Calculated properties

SnBiSbTe4, 2D form, 2L, θ = 0°, Te aligned over a deeper Te atom by LDA → calculated smallest direct gap 0.408 eV
ordered GaTe0.5Se0.5, 2D form, parallel-stacked bilayer, Te on top of Se by r2SCAN+rVV10 (remark: doubtful) → VBM depth below vacuum 5.71 eV
LaScAg2O4 in P2/c, 2 + 2 superlattice by r2SCAN → me* 0.68 m0
As2FeGaO6 in #160 by PBE (remark: not the ground state; doubtful) → me* 2.21 m0
NaLiNb2O6 in #146, (1,1) superlattice by PBE → volume 11.7 Å3/atom
Ga3As2Bi in #119 by WC (remark: doubtful: it includes the strain energy of another functional's geometry) → ΔEf -0.12 eV/atom
ZrNbCN in #47, (3,3) superlattice by WC → DOS near EF (about ±0.4 eV) 0.378 states/eV per atom
CoNiSi2Ge2 in #99, (1,1) superlattice by PBEsol → DOS near EF (about ±0.4 eV) 0.260 states/eV per atom
InTe, 2D form, bilayer, 0° twist, Te atop Te by HSE03 → calculated smallest direct gap 1.740 eV
ordered Mo0.5W0.5Re3 in #187, (1,1) superlattice by PBEsol → volume 14.8 Å3/atom
fcc Ag by PW91 → calculated bandgap energy 0.00 eV; vs experimental value: band gap = 0 eV (a metal, no gap)
Zn4S2TeSe in P-4m2, 3 + 3 superlattice by SevenNet-l3i5 (machine-learned potential) → volume 23.3 Å3/atom
SnSb2Te4, sheet, two layers, parallel, Te over a deeper Te by r2SCAN → calculated bandgap energy 0.45 eV
SnS2, 2D form by revPBE+D3 → VBM depth below vacuum 6.66 eV
AlSbO3 in #221 by r2SCAN → volume 10.3 Å3/atom
HfGeSi4C6 in P3m1, 1 + 1 superlattice by PBE → harmonic mean of the directional hole effective masses 0.635 m0
GaS, 2D form, 2L, θ = 180°, S atop S by HSEsol → calculated bandgap energy 2.93 eV
Cu3Te2 in P4mm by PBEsol+SOC → calculated bandgap energy 0.00 eV
Ni2Cu2AlIn in #156, (1,1) superlattice by PBEsol → ΔEf 0.08 eV/atom
C15 ZrFe2 in Fd-3m by PBE (remark: doubtful: it includes the strain energy of another functional's geometry) → ΔEf -0.25 eV/atom; vs experimental value: formation enthalpy = -75 kJ/mol, or -0.26 eV/atom
BaSrPt2P2 in P-3m1 by PET-OMat-S (machine-learned potential) → incompressibility 80 GPa
CsSnP in #186 by LAK → ΔEf -0.40 eV/atom
MnFeC2O6 in R-3, 1 + 1 superlattice by CHGNet 0.3.0 (machine-learned potential) (remark: not the ground state) → incompressibility 78 GPa
BiSbSe3, 2D form, 2L, θ = 180°, Se atop Sb by PBE+D4 (remark: doubtful) → electron affinity (EA) 4.94 eV
InGaSTe, 2D form, parallel-stacked bilayer, S on top of Ga by r2SCAN+D3(BJ)-ATM (remark: doubtful) → electron affinity (EA) 3.50 eV
Co2Pt2CuNi in #25, (1,1) superlattice by PBEsol → calculated bandgap energy 0.00 eV
Ge2NbSiC2Sn2 in #156, (1,1) superlattice by WC → DOS near EF (about ±0.4 eV) 0.517 states/eV per atom
BiSbSe2Te, sheet, two layers, parallel, Se over Se by r2SCAN+D3(BJ) → VBM depth below vacuum 5.69 eV
BiSbTe3, 2D form by PBEsol+D3(BJ) → calculated smallest direct gap 1.061 eV
A15 Mo3Ge in Pm-3n by SCAN (remark: doubtful: it includes the strain energy of another functional's geometry) → ΔEf -0.18 eV/atom; vs experimental value: formation enthalpy = -21 kJ/mol
Fe2NiB3 in #63 by PBEsol → highest spin magnetic moment among all atomic sites 0.739 μ_B
YInOSe in #25 by r2SCAN (remark: doubtful: it includes the strain energy of another functional's geometry) → ΔEf -1.76 eV/atom